DFT results

crystal	symmetry	functional	result
lanthanum silver tin selenide (LaAgSnSe₃)	Pnma	r2SCAN+rVV10	normalized first moment of the occupied Sn 5s projected density of states about the VBM -5.98 eV; n(Sn 5p) per atom summed over filled states 1.7; n(Se 4p) per atom summed over filled states 4.7; normalized first moment of the occupied Se 4p projected density of states about the VBM -2.64 eV
barium calcium uranium sulfide (Ba₂CaUS₆)	P2₁/c	r2SCAN+rVV10	normalized first moment of the occupied S 3p projected density of states about the VBM -1.44 eV
lithium silver lanthanum iodide (Li₂AgLaI₆)	R3	r2SCAN+rVV10	normalized first moment of the occupied I 5p projected density of states about the VBM -1.68 eV
Cs₂GeTe₃	C2/m	r2SCAN+rVV10	normalized first moment of the occupied Te 5s projected density of states about the VBM -9.98 eV; n(Te 5p) per atom summed over filled states 4.6; normalized first moment of the occupied Te 5p projected density of states about the VBM -1.28 eV
sodium mercury protactinium chloride (NaHgPaCl₆)	P3̄1c	r2SCAN+rVV10	normalized first moment of the occupied Cl 3p projected density of states about the VBM -2.99 eV
rubidium silver niobium selenide (Rb₂AgNbSe₄)	Fddd	r2SCAN+rVV10	normalized first moment of the occupied Se 4p projected density of states about the VBM -1.87 eV
thallium zinc ruthenium chloride (TlZnRuCl₆)	P312	r2SCAN+rVV10	normalized first moment of the occupied Ru 4d projected density of states about the VBM -2.31 eV; n(Cl 3p) per atom summed over filled states 5.4; normalized first moment of the occupied Cl 3p projected density of states about the VBM -3.42 eV
barium tantalum vanadium sulfide (Ba₂TaVS₆)	C2/m	r²SCAN	normalized first moment of the occupied S 3p projected density of states about the VBM -2.74 eV
RbAgYBr5	C2/c	r2SCAN+rVV10	normalized first moment of the occupied Br 4p projected density of states about the VBM -1.97 eV
RbInGeTe₃	Cmcm	r2SCAN+rVV10	normalized first moment of the occupied Ge 4s projected density of states about the VBM -6.76 eV; n(Ge 4p) per atom summed over filled states 2.0; n(Te 5s) per atom summed over filled states 1.8; normalized first moment of the occupied Te 5s projected density of states about the VBM -10.76 eV; n(Te 5p) per atom summed over filled states 4.5; normalized first moment of the occupied Te 5p projected density of states about the VBM -2.18 eV
KPb2BiCl8	P2/m	r2SCAN+rVV10	normalized first moment of the occupied Bi 6s projected density of states about the VBM -9.29 eV; n(Bi 6p) per atom summed over filled states 1.8; n(Cl 3p) per atom summed over filled states 5.5; normalized first moment of the occupied Cl 3p projected density of states about the VBM -1.96 eV
Cs₂SnIBrCl₂	I4mm	r2SCAN+rVV10	normalized first moment of the occupied I 5p projected density of states about the VBM -2.17 eV; n(Br 4p) per atom summed over filled states 5.6; normalized first moment of the occupied Br 4p projected density of states about the VBM -2.73 eV; n(Cl 3p) per atom summed over filled states 5.6; normalized first moment of the occupied Cl 3p projected density of states about the VBM -3.92 eV